Q: What does DD-PBE0 on HSE06 geometries give for the (H_{i}–Zn_{Ga}) defect complex in GaP (charge -1, spin 1/2, about Cs symmetry, nucleus: P with 4 Ga at 2.36 to 2.38 Å, 2.38 Å from the atom with the most spin, mean of 2 alike) (remark: this charge is never the stable one; the isotropic part lacks core polarization)?
A: The isotropic ³¹P hyperfine coupling constant is 65.3 MHz and the b(³¹P) (A∥ = a + 2b) is 9.55 MHz.

Task: estimate the DD-PBE0 on HSE06 geometries result for the (Va_{In}–P_{In}) defect complex in InP (charge 0, spin 1/2, about Cs symmetry, nucleus: P with 3 In at 2.55 to 2.56 Å, with the most spin) (remark: a lower, rearranged state exists; the isotropic part lacks core polarization).
Answer: isotropic ³¹P hyperfine coupling constant 229 MHz and b(³¹P) (A∥ = a + 2b) 220 MHz

Task: estimate the r²SCAN on HSE06 geometries result for the (P_{N}–Li_{Ga}) defect complex in GaN (charge -1, spin 1/2, about C3v symmetry, nucleus: P with 3 Ga at 2.24 Å and 1 Li at 2.37 Å, part of the defect and with the most spin) (remark: the isotropic part lacks core polarization).
Answer: isotropic ³¹P hyperfine coupling constant 595 MHz and b(³¹P) (A∥ = a + 2b) 181 MHz

Q: What does HSE06 give for the (P_{Si}–P_{Si}) defect complex in ZrSiO4 [I41/amd] (charge +1, spin 1/2, about Cs symmetry, nucleus: P with 4 O at 1.53 to 1.55 Å, part of the defect, 3.02 Å from the atom with the most spin) (remark: this charge is never the stable one; the isotropic part lacks core polarization)?
A: The isotropic ³¹P hyperfine coupling constant is 0.46 MHz and the b(³¹P) (A∥ = a + 2b) is 0.84 MHz.